[r²SCAN] α-quartz SiO2 (space group P3221), C on O's site next to interstitial H, charge 0, C1 symmetry, local vibrational mode: the 2nd highest of 2, a bend or wag of H across its bond to C, in a phonon gap: kinetic energy distribution (KED) fraction for the H atom in the defect = 0.55, kinetic energy distribution (KED) fraction for the C atom in the defect = 0.20, greater of the fractional contributions to the mode kinetic energy from the 2 Si neighbours 1.80 Å away from the C of the defect = 0.10, kinetic energy fraction of the mode localized on the smaller contributor of the 2 Si neighbors at 1.80 Å from the defect C = 0.10, vibration angle of the defect's H atom with respect to the c-axis = 56 °
[r²SCAN] diamond cubic Si (space group Fd-3m), O on Si's site, charge 0, C2v symmetry, local vibrational mode: the highest of 2, an asymmetric Si-O-Si stretch: kinetic energy distribution (KED) fraction for the O atom in the defect = 0.78, greater of the fractional contributions to the mode kinetic energy from the 2 Si neighbours 1.69 Å away from the O of the defect = 0.11, kinetic energy fraction of the mode localized on the smaller contributor of the 2 Si neighbors at 1.69 Å from the defect O = 0.11, angle between ⟨110⟩ and the displacement of the defect O atom = 0 °
[r²SCAN] m-HfO₂, Si_Hf–Hᵢ complex, charge -1, C1 symmetry, local vibrational mode: the highest of 6, mainly a stretch of Si-H: kinetic energy distribution (KED) fraction for the H atom in the defect = 0.97, kinetic energy distribution (KED) fraction for the Si atom in the defect = 0.03
[r²SCAN] 4H-SiC (space group P6₃mc, #186), Mg_Si–Cᵢ complex, 4H polytype, charge -2, Cs symmetry, local vibrational mode: the 2nd highest of 3, mainly a stretch of Si-C (remark: may lie within the host's longitudinal optical band): proportion of the vibrational mode's kinetic energy localised on one carbon atom 1.33 Å from the defect's carbon = 0.28, kinetic energy distribution (KED) fraction for the C atom in the defect = 0.25, squared amplitude of the normalized mass-weighted eigenvector on a nearby C atom (larger value of 2 such atoms) = 0.11, fraction of the mode's kinetic energy on a nearby C atom (smaller contribution of 2 such atoms) = 0.10, kinetic energy fraction of the mode localized on a Si atom near the defect = 0.06, kinetic energy fraction of the mode localized on a Si neighbor at 1.77 Å from the defect C = 0.05
[r²SCAN] sapphire (Al₂O₃), C_Al–Oᵢ complex, charge +2, C1 symmetry, local vibrational mode: the 4th highest of 5: kinetic energy distribution (KED) fraction for the O atom in the defect = 0.35, fraction of the mode's kinetic energy on one O atom 1.43 Å from the defect O atom = 0.25, kinetic energy distribution (KED) fraction for the C atom in the defect = 0.14, fraction of the mode's kinetic energy on an O atom 1.40 Å from the defect's C (larger fraction of 2 such atoms) = 0.09, mode kinetic energy fraction on O at 1.37 Å from the defect's C = 0.08, kinetic energy distribution (KED) fraction for the more weakly contributing of 2 O atoms located 1.40 Å from the defect C = 0.05
[r²SCAN] β-Si3N4 (space group P63/m), Al on Si's site next to interstitial H, charge 0, C1 symmetry, local vibrational mode: the highest of 5, mainly a stretch of N-H: kinetic energy distribution (KED) fraction for the H atom in the defect = 0.93, mode kinetic energy fraction on N at 1.06 Å from the defect's H = 0.06, vibration angle of the defect's H atom with respect to the c-axis = 5 °
[r²SCAN] GaN, Si_Ga, charge +1, C3v symmetry, local vibrational mode: the 5th highest of 5, in a phonon gap: kinetic energy distribution (KED) fraction for the Si atom in the defect = 0.41, mode kinetic energy fraction on N at 1.79 Å from the defect's Si = 0.12, fraction of the mode's kinetic energy on an N atom 1.78 Å from the defect's Si (largest fraction among 3 such atoms) = 0.06, kinetic energy distribution (KED) fraction for the 2nd most contributing of 3 N atoms located 1.78 Å from the defect Si = 0.06, proportion of the vibrational mode's kinetic energy carried by an N neighbour 1.78 Å away from the Si of the defect (3rd greatest share of 3 such neighbours) = 0.05, vibration angle of the defect's Si atom with respect to the c-axis = 1 °